We ran DFT (PBE) on ordered PbS0.5Se0.5 in P-4m2 and found that its E_form is -0.38 eV per atom.
We ran DFT (PBEsol) on Cd5SSe4 in R3m (+1% biaxial strain in the (001) plane) and found that its me* is 0.06 mₑ.